* hexagonal ZrO in P-62m: HSE06 hybrid DFT theoretical energy gap 0.00 eV
* VCo₃ in P6₃/mmc, -3% biaxial strain parallel to (101̄0), zero out-of-plane strain: HISS theoretical energy gap 0.00 eV